an O vacancy with added N near the interface of amorphous HfO2 on amorphous In2O3, 5.4 Å into the amorphous HfO2 from interface 1 / DFT (r2SCAN) (remark: one site in one model; includes a wider rearrangement of the stack; the same calculation in HSE06 missed its lab check) / (+3/+1) charge transition level above the a-In2O3 VBM 0.77 eV / (+1/-1) charge transition level above the a-In2O3 VBM 1.08 eV